With DFT-r2SCAN, we obtain for the PdAu(100) surface [No. 51] (4.7 Å thick film) a surface energy of 1.21 J/m^2.
Calculations on the YHfPt4Ga2(11-20) surface [No. 187] (6.4 Å thick film) with PET-OMat-S (machine-learned potential) yield a surface energy of 1.34 J/m^2.
Calculations on the YAg2Al(110) surface [No. 225] (9.5 Å thick film) with r2SCAN+rVV10 (remark: doubtful: it includes the strain energy of another functional's geometry) yield a surface energy of 1.38 J/m^2.
Calculations on the La2AgSn2(100) surface [No. 127] (15.2 Å thick film) with rMS-RPBEl (remark: doubtful: it includes the strain energy of another functional's geometry) yield a surface energy of 0.87 J/m^2.
Calculations on the YCuBC(100) surface [No. 129] (3.5 Å thick film) with r2SCAN+rVV10 (remark: doubtful: it includes the strain energy of another functional's geometry) yield a surface energy of 2.10 J/m^2.
Calculations on the ZrNi2In5(100) surface [No. 139] (4.3 Å thick film) with DFT-HSE06 (remark: doubtful: it includes the strain energy of another functional's geometry) yield a surface energy of 1.16 J/m^2.
Calculations on the δ-elemental chromium(111) surface (6.8 Å thick film) with MEAM (force field) yield a surface energy of 2.16 J/m^2. Experimentally, Cr (Im-3m) has a mean surface energy of 2.3 J/m² (solid at melting point).
With r2SCAN+rVV10, we obtain for the MgCuAs(10-10) surface [No. 186] (10.6 Å thick film) a surface energy of 1.32 J/m^2.